Calculated properties

GGA-PBEsol predicts that ZnTaF6 [Immm] has a theoretical band gap of 0.00 eV.

EAM (force field) gives the Ta-Mo compound TaMo<sub>3</sub> [P4/nmm] an average volume per atom of 16.1 Å³ per atom.

GGA-PBEsol gives Pt<sub>3</sub>Cs<sub>6</sub>CP<sub>5</sub> [P1] (middle dopant–dopant configuration) a pair interaction energy (negative = attractive) of -0.515 eV.

r2SCAN meta-GGA predicts that the (0001) surface plane of Au-Cu-Ga compound Au<sub>3</sub>Cu<sub>3</sub>Ga [P6<sub>3</sub>/m] (film thickness 11.2 Å) has an E<sub>vac</sub> − E<sub>F</sub> of 5.04 eV.

HSE06 hybrid DFT gives a (100) film of Ta-Nb-W-Mo compound TaNb<sub>2</sub>W<sub>2</sub>Mo (ca. 10 Å thick, in the ordered crystal's own setting, outermost Mo sites occupied by Co) a density of states N(E) averaged over approximately E<sub>F</sub> ± 0.2 eV of 0.620 states/eV per atom, a spin polarization near the Fermi level of -0.53 % and a largest single-site spin moment (m<sub>max</sub>) of 1.903 Bohr magnetons.

r2SCAN-L gives KLi<sub>6</sub>IrO<sub>6</sub> (potassium lithium iridium oxide) [R-3m] a density of states N(E) averaged over approximately E<sub>F</sub> ± 0.4 eV of 0.268 states/eV per atom, a spin polarization near the Fermi level of -88.56 % and a largest single-site spin moment (m<sub>max</sub>) of 1.124 Bohr magnetons.

HSE12 gives Be<sub>6</sub>NiO<sub>8</sub> (beryllium nickel oxide) [Fm-3m] a hole eff. mass (directional harmonic avg.) of 1.272 m0, a Voigt–Reuss–Hill shear modulus of 144.0 GPa, a Hill Young's modulus E<sub>H</sub> of 358.9 GPa, an elastic modulus C<sub>11</sub> of 322.7 GPa, an elastic modulus C<sub>12</sub> of 191.7 GPa and an elastic modulus C<sub>44</sub> of 242.2 GPa.

HSE06 hybrid DFT predicts that La<sub>3</sub>ZnO (lanthanum zinc oxide) [Imma] has a density of states N(E) averaged over approximately E<sub>F</sub> ± 0.4 eV of 0.523 states/eV per atom.

GGA-PBEsol gives neutral H in an interstitial position (H<sub>i</sub>) in USbTe [P4/nmm] (24 atoms per supercell) a density of states N(E) averaged over approximately E<sub>F</sub> ± 0.4 eV of 2.053 states/eV per atom, a spin polarization near the Fermi level of 86.55 %, a net magnetic moment of the simulation cell (spin only) of 19.6 Bohr magnetons and a largest single-site spin moment (m<sub>max</sub>) of 2.312 Bohr magnetons.

r2SCAN meta-GGA gives Sb substituting for Si (Sb<sub>Si</sub>) (next to 6 Ni, 1 Ru and 6 Si) in RuNi<sub>3</sub>Si<sub>4</sub> (ruthenium nickel silicide) [R3] (substituted fraction x = 1/16) a density of states N(E) averaged over approximately E<sub>F</sub> ± 0.4 eV of 0.295 states/eV per atom.

GGA-PBEsol gives N substituting for S (N<sub>S</sub>) (site 7 of 7) in MgZn<sub>6</sub>S<sub>7</sub> (magnesium zinc sulfide) [R3m] (substituted fraction x = 1/21) a ΔE<sub>sub</sub> of 2.81 eV.

BLYP gives Ba2YO3F [P4/nmm] an elastic modulus C<sub>33</sub> of 126.9 GPa, an elastic modulus C<sub>44</sub> of 26.44 GPa, a Poisson's ratio (Hill) of 0.307, an aggregate compressional wave velocity V<sub>P</sub> of 4.810 km s⁻¹, a transverse wave speed c<sub>T</sub> in a polycrystalline solid of 2.538 km s⁻¹ and a θ<sub>D</sub> from the mean sound velocity of 312.2 K.

r2SCAN meta-GGA predicts that the (100) surface plane of Zr-Ru-Al compound ZrRuAl [Cmcm] (film thickness 4.1 Å) has a surface energy γ of 2.09 J/m^2.

r2SCAN-L predicts that Ru substituting for Ge (Ru<sub>Ge</sub>) (6-fold site) in Ge<sub>3</sub>N<sub>4</sub> [I4<sub>1</sub>/amd] (substituted fraction x = 1/12) (remark: doubtful: it includes the strain energy of another functional's geometry) has a ΔE<sub>sub</sub> of 1.23 eV.

HSE06 hybrid DFT gives wolframite NbInO<sub>4</sub> a theoretical widest gap in the density of states around E<sub>F</sub> of 4.815 eV and a theoretical energy separation between the highest filled and lowest empty states of 4.815 eV.

r2SCAN+SOC gives the (010) surface plane of AlGa<sub>2</sub>B<sub>2</sub>As<sub>5</sub> [Cm] (film thickness 7.4 Å) an ionization energy of 5.34 eV.

BLYP predicts that the (100) surface plane of tetragonal perovskite SrCsCl<sub>3</sub> (film thickness 3.9 Å) has an electron affinity χ of 1.31 eV.

GGA-PBEsol predicts that the La-Zn-In compound La<sub>3</sub>Zn<sub>8</sub>In<sub>3</sub> [C2/m] has a density of states N(E) averaged over approximately E<sub>F</sub> ± 0.4 eV of 0.529 states/eV per atom.

HSE06+D3(BJ) gives a neutral O interstitial in Pt5S5Se4Te [P3m1] (45-atom cell) a density of states N(E) averaged over approximately E<sub>F</sub> ± 0.4 eV of 0.143 states/eV per atom.

OFR2 gives Hf<sub>3</sub>Si<sub>2</sub> (hafnium silicide) [P4/mbm] a density of states N(E) averaged over approximately E<sub>F</sub> ± 0.4 eV of 0.655 states/eV per atom.

r2SCAN meta-GGA predicts that the W-Co-Cu-Ni compound W<sub>2</sub>Co<sub>3</sub>CuNi<sub>2</sub> [C2] has an average volume per atom of 11.8 Å³ per atom.

DFT-LDA predicts that the Fe-Ni-Cu compound FeNiCu<sub>2</sub> [P4mm] has a density of states N(E) averaged over approximately E<sub>F</sub> ± 0.2 eV of 0.751 states/eV per atom, an average v<sub>F</sub> of 3.629 10⁵ m/s, a spin polarization near the Fermi level of -38.92 % and a largest single-site spin moment (m<sub>max</sub>) of 2.411 Bohr magnetons.

GGA-PBEsol gives the (101) surface plane of BaIn<sub>2</sub>Te<sub>4</sub> (barium indium telluride) [P4/nbm] (film thickness 13.6 Å) a theoretical minimum vertical band gap of 0.990 eV.

MS-PBEl gives a neutral Ir-on-Ti antisite (site 1 of 2) in Ti5TaIr2 [P-4m2] (32-atom cell) a density of states N(E) averaged over approximately E<sub>F</sub> ± 0.4 eV of 1.022 states/eV per atom.